K2Al2Sb2O7 in P-3m1, at 300 K by DFT-r2SCAN -> median lifetime (heat carriers along the best direction) 2.0 ps
Ce2(CN2)N2 in P-3m1, at 300 K by DFT-r2SCAN -> median lifetime (heat carriers along the best direction) 10 ps
Cs2Al2O(AsO4)2 in P-1, at 300 K by DFT-r2SCAN -> median lifetime (heat carriers along the worst direction) 5.9 ps
indium(III) phosphite in P63/m, at 300 K by DFT-r2SCAN -> median lifetime (heat carriers along the worst direction) 18 ps